Q: What does LDA give for Sc2YH3I6 (Cm) (remark: doubtful: it includes the strain energy of another functional's geometry)?
A: The E_mix (ref. ScHI2 and YHI2, both R3m) is 7.523 meV per atom.